Simulation summary

OsAsP (space group P2_12_12, no. 18), 2:2 superlattice / PBEsol / average distance from As to its 4 nearest neighbors: 2.430 Å
TiGaAl2Sb2As2 (space group Pmm2, no. 25), 4:4 superlattice / PBE / average distance from As to its 4 nearest neighbors: 2.530 Å